{"compound": "Al₂FeLi", "space_group": "P4/mmm, no. 123", "method": "r²SCAN", "average volume per atom [Å^3/atom]": 13.4}